Calculated properties

When a P dopant on a Se site (P_Se) (next to 1 Mn and 2 Pt) in a sheet of MnPt2Se6 (1 of 18 replaced) is calculated with r2SCAN meta-GGA (remark: doubtful), the EA is 5.26 eV.
We ran DFT (PBEsol) on a film with its surfaces parallel to the (110) planes of TiMnRhGe (roughly 13 Å in thickness, outermost Ge sites occupied by Sn) and found that its DOS within ~0.2 eV of EF is 0.558 states/eV per atom, its spin polarisation near the Fermi level is -35.99 % and its largest on-site spin moment is 2.582 μB.
When a Sn dopant on a Tl site (Sn_Tl) in cubic Li3Tl (No. 225) (1 of 8 replaced) is calculated with r2SCAN meta-GGA (remark: doubtful), the average distance from the dopant site to its 8 nearest neighbors is 2.841 Å and the atomic volume change ΔΩ/Ω0 is -0.443 %.
When a neutral Co monovacancy (V_Co) (site 5 of 7) in monoclinic PdCo7Si2Ge2 (No. 6) (relative to the pure elements, supercell of 24 atoms) is calculated with r2SCAN meta-GGA, the energy of formation is 1.28 eV.
When monoclinic Ti8Pd2CoCu (No. 12) is calculated with OFR2, the DOS within ~0.4 eV of EF is 0.820 states/eV per atom.
We ran r²SCAN+rVV10 on the (110) surface of cubic Y2CoZn (No. 225) (4.8 Å thick film) and found that its DOS within ~0.2 eV of EF is 0.912 states/eV per atom.
When trigonal BeCdZnTe3 (No. 156) is calculated with mBEEF (remark: doubtful: it includes the strain energy of another functional's geometry), the E_f is -0.45 eV per atom.
When the (110) surface of tetragonal NbRh2Al (No. 123) (8.1 Å thick film) is calculated with r2SCAN meta-GGA, the surface energy σ is 2.49 J m-2.